Computed values

r2SCAN meta-GGA predicts that ErPt3Al5 (Pnma) (remark: 4f levels left out) has a calculated band gap with spin-orbit coupling of 0.00 eV.